Computed values

SevenNet-0+D3(BJ) (machine-learned potential) predicts that ZnSnN2 in R3m (started as R3m) has a formation energy from the elements of -0.01 eV per atom.
PET-OMat-S (machine-learned potential) gives CrNb8 in I4/mmm, no. 139 an elastic tensor component C11 of 235.2 GPa, an elastic tensor component C12 of 143.3 GPa, an elastic tensor component C13 of 144.6 GPa, an elastic tensor component C33 of 239.5 GPa and an elastic tensor component C44 of -2.94 GPa.
PBEsol+DMFT gives Cd4FeHf in F-43m, no. 216 (lattice fixed to that of HfFeZn4) a maximum long-time d-shell magnetic moment in the paramagnetic phase of 0.000 Bohr magnetons and a max. d-shell μ_inst of 1.728 Bohr magnetons.
PBEsol gives nickel carbodiimide (NiCN2) in P63/mmc, no. 194 (lattice fixed to that of PbCN2) a computed band gap of 0.00 eV.
r2SCAN gives GaMgF5 in C2/c, no. 15 (under biaxial strain of -3.6% in the (100) plane, other dimensions fixed) a hole effective mass (harmonic mean over directions) of 3.588 m₀, a total energy per atom referenced to zero strain of 27.87 meV per atom and a mean biaxial stress (tension positive) of -10.79 GPa.
PBEsol+DMFT gives Ni2MnAs in P4/mmm, no. 123 ((001) biaxial strain, ε = -0.8%) a maximum long-time d-shell magnetic moment in the paramagnetic phase of 2.833 Bohr magnetons and a max. d-shell μ_inst of 3.155 Bohr magnetons.
r2SCAN+D3(BJ) predicts that VW3S3Se5 in P3m1, no. 156 (remark: doubtful: it includes the strain energy of another functional's geometry) has a formation energy from the elements of -0.79 eV per atom.
rev-vdW-DF2 predicts that Zr2Se3Te in P-6m2, no. 187 has a formation energy from the elements of -1.10 eV per atom.